perovskite-type SrTiO₃ in which tin replaces 3 of the titanium atoms in 8 formula units, one special quasirandom structure, stress-free geometry, space group P1, pseudocubic a ≤ b ≤ c, mechanically clamped single domain at 0 K
functional: r2SCAN+rVV10 with PBEsol's Born charges and ε∞
remark: this method missed its lab check; a very soft mode makes the permittivity uncertain along one axis; functionals disagree over twofold along one direction; functionals disagree on how polar it is; the cell is polar, so this may be a frozen ferroelectric's response; omits the quantum motion that keeps real SrTiO3 non-polar
lowest principal static k-value: 43.5
second-largest principal static dielectric constant: 99.7
highest principal value of the static permittivity tensor: 135

low-cristobalite SiO₂ (101) facet terminated by single silanols at 4.9/nm², C atom (in C4H12NSi; bonded to 3 H and C; one of 2 alike) of the adsorbed product of the step O-H* + SiH2(NEt2)2 → O-SiH2(NEt2)* + HNEt2, adsorbed at a surface density of 0.61 × 10¹⁴ per cm²
functional: r2SCAN+rVV10
remark: the product may have lower forms
length of the C–H bond: 1.09 Å
C–C bond length: 1.52 Å
z coordinate relative to the highest non-hydrogen atom of the slab without adsorbate: 1.7 Å

the gas-phase ion-pair formation e⁻ + HfCl2(OH) → HfCl(OH)⁺ + Cl⁻ + e⁻
functional: PBE0-D3(BJ)//ωB97X-D3(BJ)
remark: not checked against measurements
thermochemical onset at 0 K: 8.63 eV

gaseous GeH2(SiMe3), name: dihydrido(trimethylsilyl)germanium
functional: ωB97M-V//ωB97X-D3(BJ)
remark: not checked against measurements
adiabatic electron affinity: 1.71 eV